r2SCAN predicts that NaAlH₃ (space group Imm2, #44) has a mean atoms-in-molecules (AIM) charge on Na of 0.87 e and a mean atoms-in-molecules (AIM) charge on H of -0.81 e.

r2SCAN gives La2AgAl7 (space group P-4m2) a mean atoms-in-molecules (AIM) charge on La of 1.36 e, a mean atoms-in-molecules (AIM) charge on Ag of -1.39 e and a mean atoms-in-molecules (AIM) charge on Al of -0.19 e.

r2SCAN predicts that RbTlGeO₃ (space group P1̄, #2) has a mean atoms-in-molecules (AIM) charge on Rb of 0.86 e, a mean atoms-in-molecules (AIM) charge on Tl of 0.69 e, a mean atoms-in-molecules (AIM) charge on Ge of 2.36 e and a mean atoms-in-molecules (AIM) charge on O of -1.30 e.

r2SCAN predicts that CaScIO₆ (space group P3̄1c, #163) has a mean atoms-in-molecules (AIM) charge on Ca of 1.69 e, a mean atoms-in-molecules (AIM) charge on Sc of 2.12 e, a mean atoms-in-molecules (AIM) charge on I of 3.67 e and a mean atoms-in-molecules (AIM) charge on O of -1.25 e.

r2SCAN predicts that ScZr2NbO (space group P4/mmm) has a mean atoms-in-molecules (AIM) charge on Sc of 1.36 e, a mean atoms-in-molecules (AIM) charge on Zr of 0.83 e, a mean atoms-in-molecules (AIM) charge on Nb of -1.49 e and a mean atoms-in-molecules (AIM) charge on O of -1.54 e.

r2SCAN+rVV10 predicts that C₁₂H₃₂CuF₂N₄O₄ (space group P1̄, #2) has a mean atoms-in-molecules (AIM) charge on N of -1.17 e, a mean atoms-in-molecules (AIM) charge on H of 0.24 e, a mean atoms-in-molecules (AIM) charge on Cu of 1.00 e, a mean atoms-in-molecules (AIM) charge on C of 0.21 e, a mean atoms-in-molecules (AIM) charge on O of -1.25 e and a mean atoms-in-molecules (AIM) charge on F of -0.81 e.

r2SCAN predicts that A15 Ti₃Ir (space group Pm3̄n, #223) has a mean atoms-in-molecules (AIM) charge on Ti of 0.98 e and a mean atoms-in-molecules (AIM) charge on Ir of -2.94 e.

r2SCAN gives ScPd₈In₂ (space group C2/m, #12) a mean atoms-in-molecules (AIM) charge on Sc of 1.68 e, a mean atoms-in-molecules (AIM) charge on Pd of -0.40 e and a mean atoms-in-molecules (AIM) charge on In of 0.74 e.